Calculated properties

Within LAK with a full core hole on r²SCAN geometries, an O atom (neighbours Ga at 1.90 Å (which has 4 O), Zn at 2.03 Å (4 O), Zn at 2.05 Å (4 O), Zn at 2.08 Å (4 O)) in amorphous InGaZnO4 with a low mass density of 5.53 g cm⁻³ (pristine structure from quench run 3, 1 eV line broadening, absolute energy scale set by the measured peak of ZnO) (remark: not checked against measurements; a learned potential made the glass) is found to have a peak cross-section of the O K-edge absorption (1st of 2 peaks) of 1.14 Mb and a peak cross-section of the O K-edge absorption (2nd of 2 peaks) of 0.77 Mb.